{"compound": "B diffusion into the stepped Ru(10-15) surface", "system": "1.0 B/nm², most stable site at depth ≤ 2.15 Å → most stable site at 2.15–4.3 Å depth", "method": "BEEF-vdW on rescaled rev-vdW-DF2 geometries", "remark": "not checked against measurements; not the effective barrier, as the route passes a lower minimum that would trap the atom", "energy of the saddle point relative to the starting site, without zero-point energy [eV]": 2.19}
{"compound": "α-Al2O3", "system": "Bi replacing Al, M_tot = 0 μ_B at q = 0, M_tot = 1 μ_B at q = -1", "method": "DD-r2SCAN", "remark": "such values missed their lab check", "PL band width W(0 K) for hole capture by the -1 state [eV]": 0.63}
{"compound": "the reaction AlF3* → AlF2* + F* on Al-terminated Ni2Al3(10-11)", "method": "RPBE//rev-vdW-DF2", "barrier height from the adsorbed reactant to the transition state [eV]": 0.73, "transition-state energy relative to the gas-phase reactant [eV]": -1.32}
{"compound": "monoclinic Ga2O3", "system": "Li–N defect pair (Li_{Ga}–N_{O}), charge 0, spin 1/2, on the O site with 3 Ga at a mean 1.91 Å and the Ga site with 6 O at a mean 2.00 Å, about C1 symmetry, nucleus: O with 3 Ga at 1.83 to 1.94 Å, 2.83 Å from the atom with the most spin", "method": "r2SCAN on HSE06 geometries", "¹⁷O quadrupole coupling constant [MHz]": 6.59, "site spin magnetisation (Voronoi-cell integration) [electrons]": 0.019}
{"compound": "F-decorated N dangling bond with two Si neighbours near the interface of Si3N4 on the polar surfaces of Al0.25Ga0.75N", "system": "Si3N4/Al0.25Ga0.75N interface #2 (N-polar, (000-1)), 1.8 Å on the amorphous Si3N4 side", "method": "HISS", "remark": "one site in one model; a lower structure may be missing; the passivant doesn't stay bonded at the defect; the defect moves or rebonds away from this site; a nearby site is lower; a lower state of another sort isn't counted; the same calculation in HSE06 missed its lab check", "Fermi level position above the Al0.25Ga0.75N VBM where the stable charge state changes between 0 and -2 [eV]": 2.07}
{"compound": "amorphous gallium zinc oxide with an atomic Ga:Zn ratio of 1:1", "system": "H atom (of a hydroxyl; nearest O at 0.974 and 1.81 Å; its O has Zn at 1.96 Å (which has 4 O), Zn at 2.01 Å (4 O), Zn at 2.09 Å (4 O)) at an O vacancy holding two H (charge +2; as one H on metal and a hydroxyl; the missing O was bonded to 2 Ga and 1 Zn; nearest metals Ga at 1.8 Å, Zn at 2.2 Å, Ga at 2.9 Å, Zn at 3.1 Å and Ga at 3.2 Å)", "method": "r2SCAN", "remark": "such values missed their lab check, which had only other elements; a learned potential made the glass", "²H C_Q [MHz]": 0.262, "EFG asymmetry parameter η": 0.05}
{"compound": "amorphous HfO2 with 6.7 OH per nm²", "system": "surface O atom (bonded to Hf, and to C of the adsorbate; accepting an H bond from O; 1.4 Å below the adsorbate-free surface's top heavy atom) beside reacted CF2 (turned into CHF2 (with H from the slab, on Hf and O)), coverage 0.84 per nm²", "method": "r2SCAN ΔSCF on r2SCAN+rVV10 geometries", "remark": "its lab check passed, but had no case like this; one small patch, and a learned potential made the glass; other products may be lower", "BE(O 1s) relative to E_vac of the surface prior to adsorption (single-line experimental calibration) [eV]": 536.47, "ΔEB(O 1s) relative to the substrate line [eV]": 2.12, "initial-state component of the O 1s binding energy shift with respect to the substrate line [eV]": 0.78, "relaxation contribution to the O 1s chemical shift with respect to the substrate peak [eV]": 1.34}
{"compound": "cyclo[C(CH3)(NCH3)N(CH3)SiH2] adsorbed on Ni/Si-terminated NiSi(010) (axes b < a < c)", "method": "optB88-vdW//rev-vdW-DF2", "remark": "the same calculation in rev-vdW-DF2 missed its lab check; a bond is so stretched that an adsorbate may be little more than its pieces; some starts fell apart, so it may be short-lived", "formation energy relative to CH4(g), NH3(g), SiH4(g) and H2(g) [eV]": 2.69}
{"compound": "4H-SiC", "system": "As at an interstitial site", "method": "r2SCAN", "remark": "the spin is unsure; a lower state may be missing; the guest may have taken a host atom's site", "number of unpaired electrons in the +1 charge state": 2}
{"compound": "clean AlN(10-10)", "system": "ordered monolayer of the phosphonic acid C18H39O3P (R-PO(OH)2 → RPO3H* + H*, R = octadecyl, H* on a surface anion), Γ = 3.24 molecules nm⁻², 1/cell", "method": "optB88-vdW on rev-vdW-DF2 geometries", "remark": "this kind of calculation missed its lab check; such changes were mostly too negative; protons moved, so the layer isn't quite the equation's product", "work function change upon coating (vacuum level shift, no band bending) [eV]": 0.71}
{"compound": "SiH3CH3* → CH3* + SiH3* on the Si-terminated (10-11) surface of hexagonal MoSi2", "method": "rev-vdW-DF2", "remark": "not checked against measurements", "energy change of the surface reaction, each species adsorbed on its own [eV]": -0.73}
{"compound": "gaseous BS", "system": "name: boron monosulfide", "method": "binary-encounter-Bethe (BEB) theory on G0W0 levels//ωB97X-D3(BJ)", "remark": "this method missed its lab check", "maximum total electron-impact ionization cross section [Å²]": 5.67}
{"compound": "I-covered Ir(100) at a coverage of 3.4 I atoms/nm², starting from the clean surface", "system": "removal of one surface atom as IrI3(g), surface unit cell of 1.18 nm²", "method": "r2SCAN+rVV10", "remark": "not checked against measurements; an upper bound", "lowest-energy removal cost among the sites examined, any ligands taken off the surface [eV]": 10.43}
{"compound": "SiH3CH3(ads) → SiH2CH3(ads) + H(ads) on Si-terminated NbSi2(10-12), N(CH3)2-precovered at 3.9 nm⁻²", "system": "1.53 nm² surface supercell", "method": "harmonic transition-state theory on rev-vdW-DF2", "remark": "this method missed its lab check on clean surfaces' barriers; an adsorbed state may be short-lived; the layer rearranges into a higher form than its reference, and a lower one may exist", "log10 of the forward rate constant in s⁻¹ at 200 °C": 9.1, "log10 of the forward rate constant in s⁻¹ at 300 °C": 9.4, "log10 of the forward rate constant in s⁻¹ at 400 °C": 9.6}
{"compound": "amorphous phase of In-Ga-Zn-O with 2:3:1 cation stoichiometry", "system": "O atom (bonded to 3 In and 1 Zn; to 4 In without the defect; 3.77 Å from the defect) at an O vacancy (charge +2; the missing O was bonded to 3 In and 1 Ga; nearest metals In at 2.4 Å, In at 2.4 Å, In at 2.5 Å, Ga at 2.6 Å and Ga at 2.6 Å)", "method": "r2SCAN", "remark": "not checked against measurements; a learned potential made the glass; includes a lasting rearrangement of the glass; without the cell's charged background, about 0.2 eV higher per unit of positive charge; with the core hole its sign may differ", "O 1s XPS binding energy shift (initial-state approximation) referenced to the mean of all O sites in the defect-free film [eV]": -0.28, "O 1s binding energy shift without final-state effects, relative to the same atom in the absence of the defect [eV]": -0.49}
{"compound": "anatase TiO2", "space_group": "I41/amd", "system": "Cu on Ti's site, net spin 3 μB at charge 0 and 2 μB at charge -1", "method": "HSE06", "remark": "the same atoms are lower as another defect; from an extrapolated curve; such barriers missed their lab check, and real ones can be far lower", "classical barrier for electron capture at charge state 0 (configuration-coordinate diagram) [eV]": 1.10, "nonradiative electron capture barrier in the Marcus approximation, charge state 0 before capture [eV]": 0.72}